PbZrSr2O6 (space group Fm-3m, cubic) by PBE -> electron effective mass m* 0.38 m_0
LiPSe2 (space group Cc, monoclinic) by PBE+D3 (remark: doubtful) -> electron effective mass m* 0.39 m_0
SnK2Cl6 (space group Fm-3m, cubic), +2.4% uniaxial strain along [110] by LDA -> electron effective mass m* 0.37 m_0
CoLiOSe (space group R3m, rhombohedral), at 6 GPa by PBE+U -> electron effective mass m* 2.19 m_0
AlIn5N6 (space group P31m, trigonal) by PBEsol (remark: doubtful: the gap is so narrow that the bands may be inverted) -> electron effective mass m* 0.04 m_0
β-Si3N4 (space group P63/m), +0.5% biaxial strain in the (10-10) plane by PBE+D3(BJ) -> electron effective mass m* 0.50 m_0 [experiment: Si3N4 (amorphous): electron mass 0.5 m_e (film, approximate value)]
AlIn5P6 (space group Cm, monoclinic) by PBEsol -> electron effective mass m* 0.08 m_0
SnY2SiO7 (space group Cm, monoclinic) by r2SCAN -> electron effective mass m* 0.52 m_0